4H-SiC, complex formed by fluorine in an interstitial position and carbon-site oxygen, 4H polytype, charge 0, spin 1/2, on the quasi-cubic site of C, about Cs symmetry, nucleus: O with 2 Si at 1.63 Å, part of the defect, 2.94 Å from the atom with the most spin by PBEsol on HSE06 geometries => isotropic ¹⁷O hyperfine coupling a -35.9 MHz, axial ¹⁷O hyperfine coupling b (A∥ = a + 2b) -0.37 MHz, quadrupole coupling eQVzz/h of ¹⁷O -5.50 MHz, net spin on the atom (in its Voronoi cell) 0.012 electrons
bimolecular gas-phase exchange B(CH3)3 + AlCl3 → BCl(CH3)2 + Al(CH3)Cl2 by transition-state theory with Eckart tunneling on PW6B95-D3(BJ)//ωB97X-D3(BJ) (remark: not checked against measurements) => log10 of the rate constant in cm³ molecule⁻¹ s⁻¹ (100 °C, high-pressure limit) -18.0, log10 of the rate constant in cm³ molecule⁻¹ s⁻¹ (200 °C, high-pressure limit) -17.3, log10 of the rate constant in cm³ molecule⁻¹ s⁻¹ (300 °C, high-pressure limit) -16.7, log10 of the rate constant in cm³ molecule⁻¹ s⁻¹ (400 °C, high-pressure limit) -16.3
bare monoclinic WO3(001), etch step COF2(g) → COF (on 1 O) + F (on 1 W) (COF2 breaking its C-F bond), 1.08 nm² cell by HSE06-D3(BJ)//r2SCAN+rVV10 (remark: not checked against measurements) => adsorption energy before reaction (negative if bound) -0.64 eV, reaction energy (from the separated reactants to the product) 0.52 eV
gas-phase dissociation furan → C4H3O (SMILES [c]1ccoc1) + H by CCSD(T)//ωB97X-D3(BJ) (remark: not checked against measurements) => bond dissociation energy at 0 K 5.12 eV
bare NiAl(110), C atom (in C5O5W; bonded to O and W; one of 4 alike) of reacted W(CO)6 (split into C5O5W (on Al and Ni) and CO (on Ni)), coverage 1.08 per nm² by r2SCAN ΔSCF on r2SCAN+rVV10 geometries (remark: its lab check passed, but had no case like this; other products may be lower) => core-level C 1s binding energy (from the Fermi level, calibrated to one measured line) 285.99 eV
Bi on S's site in free-standing monolayer 1T-SnS2 by rev-vdW-DF2 (remark: the same atoms are lower as another defect; such values missed their lab check) => transition level above valence band (+2/+1) -0.57 eV, transition level below conduction band (+2/+1) 2.05 eV, transition level relative to the vacuum level (+2/+1) -7.51 eV
the gas-phase protolysis GeH4 + N2H4 → GeH3NHNH2 + H2 by ωB97X-D3(BJ) => activation entropy at 298 K and 1 bar (from separated reactants, singlet path) -129.4 J/(mol K), zero-point contribution to the activation enthalpy (from separated reactants, singlet path) -8.6 kJ/mol
amorphous In-Ga-Zn oxide (In:Ga:Zn = 5:1:3), O atom (neighbours Ga at 1.81 Å (which has 4 O), Zn at 1.92 Å (4 O), In at 2.11 Å (5 O); 2.8 Å from the defect) at an O vacancy (charge 0; the missing O was bonded to 2 In, 1 Ga and 1 Zn; nearest metals Ga at 1.8 Å, In at 2.1 Å, In at 2.1 Å, Zn at 2.5 Å and Ga at 3.5 Å) by LAK with a full core hole on r2SCAN geometries (remark: such values missed their lab check; a learned potential made the glass) => shift of the onset of the O K-edge absorption (relative to the same atom without the defect) -0.63 eV, shift of the centroid of the O K-edge absorption (relative to the same atom without the defect) 0.07 eV
near-interface O vacancy in Al2O3/Al0.25Ga0.75N(0001), Al0.25Ga0.75N(000-1)/a-Al2O3, N face, interface 2, 2.9 Å into a-Al2O3, site coordinated by 3 Al by HSE06 (remark: one site in one model; this method missed its lab check) => isotropic Al-27 hyperfine coupling of the atom with the most spin (charge state +1) 417.2 MHz
the reaction Ni(CH3N(CH3)CH2C(CH3)O)* → Ni* + CH3N(CH3)CH2C(CH3)O* on Ni/Si-terminated NiSi(111) by rev-vdW-DF2 (remark: this method puts whole depositions too far uphill) => reaction energy (each species adsorbed separately) -0.35 eV
bare Ru(0001), RuO4 adsorbed on a full inhibitor layer of acetic acid (bound by AcOH → C2H3O2* + ½ H2; 7.6 per nm²), less one molecule per cell,, 1.57 nm² cell by transition-state theory on optB88-vdW//r2SCAN+rVV10 (remark: not checked against measurements; its electronic state is in doubt; with estimated vibrations) => Arrhenius activation energy of molecular desorption (250 °C) 3.57 eV, log10 of the rate constant of molecular desorption in s⁻¹ (150 °C) -24.8, log10 of the rate constant of molecular desorption in s⁻¹ (250 °C) -16.7, log10 of the rate constant of molecular desorption in s⁻¹ (350 °C) -11.2
bare Mo(110) slab, reaction Mo(NtBu)2(NMe2)2 → Mo(NtBu)2(NMe2)* + NMe2* (Mo(NtBu)2(NMe2)2 = bis(tert-butylimido)bis(dimethylamido)molybdenum) at a full inhibitor layer of trimethoxy(propyl)silane (bound by Si(nPr)(OMe)3 → SiC5H13O2* + CH2O* + ½ H2; 2.0 per nm²), cell footprint 1.54 nm² by optB88-vdW//r2SCAN+rVV10 (remark: not checked against measurements; a product has no bond to the surface, and might desorb; the inhibitors move aside, over an unknown barrier) => reaction energy (from the separated reactants to the adsorbed products) 0.53 eV
argon–strontium neutral-atom pair in isolation, lowest-energy state found, with respect to the isolated atoms by scalar-relativistic ωB97M-V (remark: not checked against measurements) => interaction energy (0.6 Å apart) 742.8 eV, interaction energy (0.7 Å apart) 469.2 eV, interaction energy (0.8 Å apart) 311.2 eV, interaction energy (0.9 Å apart) 209.5 eV, interaction energy (1 Å apart) 142.0 eV, interaction energy (1.1 Å apart) 97.97 eV
Br/Si(001)-(2×1), neutral As atom on Si's site, cell cross-section 2.36 nm² parallel to the surface by rev-vdW-DF2//r2SCAN+rVV10 (remark: r2SCAN+rVV10 missed its lab check) => segregation energy from the ninth atomic layer to the sixth atomic layer (negative if favourable) 0.01 eV, segregation energy from the ninth atomic layer to the top atomic layer, with that site's Br gone to the gas as ½ Br2 (negative if favourable) 0.31 eV
gaseous tetraethylgermane (GeEt4), C atom (bonded to 3 H and C; one of 4 alike), in the isolated-molecule limit by r2SCAN+rVV10 => bond length C-H 1.09 Å, bond length C-C 1.53 Å
melt-quenched amorphous InGaZnO4 (quench rate 3 K/ps), In atom (bonded to 6 O; 3.85 Å from the defect) at an O vacancy holding one H (charge -1; as H on metal; the missing O was bonded to 2 In and 1 Ga; nearest metals Ga at 1.5 Å, In at 1.8 Å, In at 2.3 Å, Zn at 3.1 Å and Zn at 3.2 Å) by LAK on r2SCAN geometries (remark: such values missed their lab check, which had only other elements; a learned potential made the glass; it may ionize in a larger cell; metals trap two of the electrons, and in HSE06 such forms are almost never as stable as charge +1) => quadrupole coupling C_Q of ¹¹⁵In -193 MHz
Si4O5N2 (amorphous), one He atom, passing through a ring of 7 Si, 3 N and 4 O at one periodic cell's bottleneck, centred 2.21 Å from the nearest atom of the undisturbed structure, closest contact 2.33 Å between He of the gas and O of the glass by rev-vdW-DF2 on r2SCAN+rVV10 geometries (remark: not checked against measurements; a learned potential made the glass) => barrier to permeation (highest point of the easiest path through the glass, relative to the free gas) 0.25 eV, barrier to diffusion (highest point of the easiest path through the glass, relative to the lowest site) 0.29 eV
amorphous Si3N4 with 4.3 NH2 and 4.3 NH per nm², tricarbonyl(trimethylenemethane)ruthenium adsorbed on a full inhibitor layer of benzotriazole (bound by benzotriazole + NH2* → C6H4N3* + NH3; 3.4 per nm²), less one molecule per cell,, 1.16 nm² cell by transition-state theory on optB88-vdW//r2SCAN+rVV10 (remark: not checked against measurements; one patch of a glass that a learned potential made; the slab has a lower form; with estimated vibrations) => Arrhenius activation energy of molecular desorption (250 °C) 0.82 eV, log10 of the rate constant of molecular desorption in s⁻¹ (150 °C) 7.7, log10 of the rate constant of molecular desorption in s⁻¹ (250 °C) 9.6, log10 of the rate constant of molecular desorption in s⁻¹ (350 °C) 10.9
fcc Cu/CrB-type HfAl interface with (111)/(001) orientation, bottom-to-top order, 19:6 surface-cell match, maximum strain 1.7%, 10° twist between close-packed rows of successive crystals by PBEsol + spin-orbit coupling + Landauer transport (remark: the same calculation in r2SCAN missed its lab check on sharp joins of pure metals; an idealized interface) => specific resistance 2.41 fΩ m², mean electron reflection probability (incident from the lower Cu) 78.0 %, mean electron reflection probability (incident from the upper HfAl) 40.2 %, Landauer conductance per area 0.2448 ×10¹⁵ S/m²
(-111) face of bare monoclinic HfO2, ordered monolayer of the phosphonic acid C11H25O4P (R-PO(OH)2 → RPO3H* + H*, R = 11-hydroxyundecyl, H* on a surface anion), 2.29 molecules per square nanometre, with 1 in the computational cell by BEEF-vdW on rev-vdW-DF2 geometries (remark: not checked against measurements; protons moved, so the layer isn't quite the equation's product) => reaction energy per molecule (from the uncoated surface and the gas, negative if favourable) -3.69 eV
amorphous In-Ga-Zn oxide (In:Ga:Zn = 2:1:3), In atom (neighbours O at 2.11, 2.18, 2.23, 2.23, 2.27 and 2.27 Å; nearest metal In at 3.15 Å; 4.1 Å from the defect) at an O vacancy (charge +1; the missing O was bonded to 2 In, 1 Ga and 1 Zn; nearest metals Ga at 1.8 Å, In at 2.3 Å, In at 2.4 Å, Zn at 2.5 Å and Ga at 3.2 Å) by HSE06 on r2SCAN geometries (remark: a learned potential made the glass; it may ionize in a larger cell; this form is never the stable one in HSE06) => net s spin on the atom (in its PAW sphere) 0.006 electrons, net p spin on the atom (in its PAW sphere) 0.000 electrons, net d spin on the atom (in its PAW sphere) 0.000 electrons
NO adsorbed on bare Si0.5Ge0.5(100), with buckled dimers (p(2×2)), coverage 0.82 per nm², intact by r2SCAN+rVV10 (remark: this method missed its lab check; one random arrangement of the alloy; at best metastable, as a reacted form is lower in r2SCAN+rVV10; a bond of the surface opens) => adsorption energy (negative if bound) -1.55 eV
Cu/W(110) (single adatom, 1.5% biaxial compression) by RPBE (remark: the same calculation in r2SCAN+rVV10 missed its lab check on metal adatoms) => adsorption energy from the free atom (negative if bound) -3.060 eV
Si(111):H (1 H per top Si), etch step (*Si)SiF3 + HF(g) + H2O(g) → *SiH + H2O(g) + SiF4(g) (HF breaking the last Si-Si back bond, with H2O as the proton's relay), computational cell spanning 1.15 nm² in the surface plane by r2SCAN+rVV10 => lower bound on the transition state's imaginary frequency 241 cm-1